DFT results

Within PET-MAD-S 1.6 (machine-learned potential), a (100)-oriented surface of HfZrSi₄ (Pmma) (7.3 Å film) is found to have a surface energy of 1.7 J/m2.
Within DFT (LDA), a (112̄0)-oriented surface of CdZnSe₂ (P3m1) (6.2 Å film) (remark: doubtful: it includes the strain energy of another functional's geometry) is found to have a surface energy of 0.5 J/m2.